| Crystal | Symmetry | Case | Theory | Theoretical bandgap energy [eV] | experiment |
|---|---|---|---|---|---|
| orthorhombic Nb (niobium metal) | No. 66 | (001) surface plane, slab thickness = 4.8 Å | HSE12s+SOC | 0.0 | bulk Nb (phase not stated): band gap = 0 eV (a metal, no gap) |
| rhombohedral tungsten ruthenium nickel silicide WRuNiSi3 | No. 160 | - | hybrid DFT (HSE06) | 0.4 | - |
| hexagonal titanium chromium arsenide TiCrAs | No. 189 | - | HISS | 0.0 | - |
| orthorhombic zirconium cobalt germanide Zr3CoGe2 (001) surface | No. 62 | slab thickness = 10.4 Å | HSEsol | 0.0 | - |
| orthorhombic zirconium nickel boride ZrNi5B2 (100) surface | No. 71 | slab thickness = 8.4 Å | hybrid DFT (HSE06) | 0.0 | - |
| PdSe2 | - | (11-20) film, about 8 Å thick | HISS | 0.0 | - |
| orthorhombic calcium tin selenide CaSn4Se6 (010) surface | No. 35 | slab thickness = 8.8 Å | DFT (r2SCAN) | 0.0 | - |
| rhombohedral yttrium gallium selenide YGaSe2 (11-20) surface | No. 166 | slab thickness = 8.1 Å | DFT-PBEsol | 0.9 | - |
| orthorhombic ordered Ga0.75Al0.25As | No. 42 | - | DD-PBE0 | 1.4 | Ga0.75Al0.25As (alloy, F-43m): band gap = 1.81 eV (film, 300 K, direct, reflectivity) |
| lanthanum yttrium copper silicide LaYCu2Si2 | - | film with its surfaces parallel to the (11-20) planes, thickness: approx. 8 Å, indexing: ordered cell, substitution: Au for outermost Cu | hybrid DFT (HSE06) | 0.0 | - |
| monoclinic intermetallic Ca5Pt2 (001) surface | No. 15 | slab thickness = 7.5 Å | DFT (r2SCAN) | 0.0 | - |
| orthorhombic Cu3NiTe2Se2 | No. 35 | - | AM05 | 0.0 | - |
| tetragonal intermetallic Nb5Mo3 | No. 123 | - | hybrid DFT (HSE06) | 0.0 | - |
| Co6Ga5Ge | Cmmm | (010) surface, 6.0 Å film | hybrid DFT (HSE06) | 0.0 | - |
| rhombohedral ordered Ba2Si0.5Ge0.5 (11-20) surface | No. 166 | slab thickness = 5.5 Å | GW (G0W0 from r2SCAN) | 0.7 | - |
| cubic intermetallic IrRhAl2 (110) surface | No. 225 | slab thickness = 4.2 Å | BEEF-vdW | 0.0 | - |